Computed values

ordered Hg0.8Mg0.2S (R-3m) by optB86b-vdW (remark: doubtful: it includes the strain energy of another functional's geometry) -> ΔH_f -0.38 eV/atom
AuInTeSe (P1) by r2SCAN+D4 (remark: doubtful: it includes the strain energy of another functional's geometry) -> ΔH_f -0.32 eV/atom